{"compound": "ordered Hf₁.₅Zr₁.₅GaO", "space_group": "Cm, monoclinic", "method": "SevenNet-l3i5 (machine-learned potential)", "remark": "doubtful: it relaxed to a cell whose proportions differ from the given one's by over 8%", "Zr₃GaO–Hf₃GaO mixing energy (Cmcm endmembers as reference) [meV/atom]": 7.660}